Simulation summary

[HSE] Sr3PtP2 (Pnma): computed minimum direct band gap = 0.60 eV, computed band gap including spin-orbit coupling = 0.60 eV, computed lowest direct bandgap including spin-orbit interaction = 0.63 eV
[HSE] RbAsCl6 (F-43m): computed minimum direct band gap = 1.85 eV, computed band gap including spin-orbit coupling = 1.83 eV
[HSE] Na4PbSi2Se6 (No. 5): computed minimum direct band gap = 2.81 eV, computed band gap including spin-orbit coupling = 2.28 eV, computed lowest direct bandgap including spin-orbit interaction = 2.56 eV
[HSE] Cs6PbBr8 (No. 148): computed minimum direct band gap = 4.97 eV, computed band gap including spin-orbit coupling = 4.10 eV, computed lowest direct bandgap including spin-orbit interaction = 4.13 eV
[HSE] Cs2GdErTe4 (No. 164) (remark: 4f levels left out): computed minimum direct band gap = 1.95 eV
[HSE] C28H26N2Te2 (P-1): computed minimum direct band gap = 1.95 eV, computed band gap including spin-orbit coupling = 1.95 eV, computed lowest direct bandgap including spin-orbit interaction = 1.95 eV
[HSE] Rh3SBr7 (No. 156): computed minimum direct band gap = 2.18 eV, computed band gap including spin-orbit coupling = 2.10 eV
[HSE] CsReCl6 (No. 15): computed minimum direct band gap = 0.90 eV
[HSE] MnGa2TeO8 (No. 65): computed minimum direct band gap = 3.03 eV, computed band gap including spin-orbit coupling = 2.97 eV
[HSE] KReH2Br8 (P-1): computed minimum direct band gap = 0.66 eV
[HSE] PbTcI6 (No. 12): computed minimum direct band gap = 1.62 eV
[r²SCAN+rVV10] KNaWS4 (No. 11): computed minimum direct band gap = 2.01 eV, computed band gap including spin-orbit coupling = 1.98 eV
[HSE] Li3Mn2TaS6 (C2/m): computed minimum direct band gap = 1.35 eV, computed band gap including spin-orbit coupling = 1.26 eV
[GW (G₀W₀@r²SCAN)] tungsten difluoride dioxide (No. 63): computed minimum direct band gap = 6.30 eV, renormalisation factor Z at the valence-band maximum = 0.76, quasiparticle residue at the bottom of the conduction band = 0.81, computed band gap including spin-orbit coupling = 4.83 eV, computed lowest direct bandgap including spin-orbit interaction = 6.06 eV
[r²SCAN+rVV10] CsGaGeSe3 (Cmcm): computed minimum direct band gap = 0.99 eV
[r²SCAN+U] Na2LiMnF6 (No. 14): computed minimum direct band gap = 1.72 eV
[HSE] InAl2F9 (No. 150): computed minimum direct band gap = 8.01 eV, computed band gap including spin-orbit coupling = 7.85 eV
[GW (G₀W₀@r²SCAN)] strontium nitride hydride (No. 166): computed minimum direct band gap = 2.98 eV, renormalisation factor Z at the valence-band maximum = 0.71, quasiparticle residue at the bottom of the conduction band = 0.80, computed band gap including spin-orbit coupling = 2.98 eV, computed lowest direct bandgap including spin-orbit interaction = 2.98 eV
[HSE] WMo2Cl12 (No. 162): computed minimum direct band gap = 1.59 eV
[HSE] CaY2RhO6 (No. 14): computed minimum direct band gap = 1.68 eV
[r²SCAN] Ag2SiSe3 (No. 14): computed minimum direct band gap = 1.23 eV
[HSE] Mg3MnS4 (P2/c): computed minimum direct band gap = 3.63 eV
[HSE] NdAl3Br12 (P3121) (remark: 4f levels left out): computed minimum direct band gap = 4.64 eV
[r²SCAN+rVV10] C8H6ClF3N2O4 (No. 2): computed minimum direct band gap = 3.49 eV
[HSE] Sc6WO12 (No. 148): computed minimum direct band gap = 4.84 eV, computed band gap including spin-orbit coupling = 4.61 eV, computed lowest direct bandgap including spin-orbit interaction = 4.68 eV
[HSE] Rb2Ag3Cl5 (No. 12): computed minimum direct band gap = 3.55 eV, computed band gap including spin-orbit coupling = 3.33 eV
[r²SCAN] RbAlTi2O6 (C2/c): computed minimum direct band gap = 3.71 eV
[HSE] RuMo2Se4 (P-1): computed minimum direct band gap = 0.91 eV, computed band gap including spin-orbit coupling = 0.85 eV [lab value: RuMo2Se4 (Chevrel phase, R-3): band gap = 1.3 eV]
[HSE] C14H18Cl3NO2S (P21): computed minimum direct band gap = 4.83 eV, computed band gap including spin-orbit coupling = 4.83 eV
[HSE] Tl5YF8 (I-4): computed minimum direct band gap = 3.97 eV, computed band gap including spin-orbit coupling = 3.78 eV, computed lowest direct bandgap including spin-orbit interaction = 3.80 eV
[HSE] K2PbPuS4 (P2/m): computed minimum direct band gap = 1.22 eV
[HSE] Ag2PbZrCl8 (P-1): computed minimum direct band gap = 3.16 eV, computed band gap including spin-orbit coupling = 3.02 eV, computed lowest direct bandgap including spin-orbit interaction = 3.02 eV